Simulation summary

formula; space group; case; method; density of states within about 0.4 eV of the Fermi level [states/eV per atom]
NbSi3C4; P3m1; neutral Si vacancy (site 1 of 3), 32-atom cell; r2SCAN; 0.282
NbWGeSi3; Pm; antimony-on-silicon substitution (next to 4 Ge, 3 Nb, 1 Si and 2 W), substitution level 1/12; PBEsol; 0.272
Nb2CSn MAX phase; P63/mmc; -; r2SCAN; 0.459
orthorhombic Ba2LaCu3O7; -; nitrogen-on-oxygen substitution (site 2 of 4), 7.14% N-doped; RPBE; 0.389
ordered CdS0.5Se0.5; R-3m; neutral vacant selenium site, 28-site supercell; PW91; 0.122
SrAgNiAs2; I-4m2; phosphorus-on-arsenic substitution, 25% P-doped, under +2% (001) epitaxial strain; r2SCAN; 0.354
Zn2C; Pnnm; Co substituting for Zn, 1 in 16; PBEsol; 0.202
Ca2TiNbO6; P4/mmm; -; LDA; 0.194